With B3LYP-D4/C-PCM with no outer waters, we obtain for [AlF5(H2O)]²⁻(aq) (singlet with an octahedral ligand arrangement) a shortest bond length from Al to F of 1.794 Å, a longest bond length from Al to F of 1.819 Å and a bond length from Al to water of 2.186 Å.